At the DFT-HSE06 level, sulfur replacing selenium in orthorhombic antimony selenide (Wyckoff position 4c, coordinated by 3 Sb at an average distance of 2.76 Å) shows a nearest-neighbor S-Se distance (charge state +2) of 2.24 Å and a S off-site displacement, q = +2 of 0.89 Å.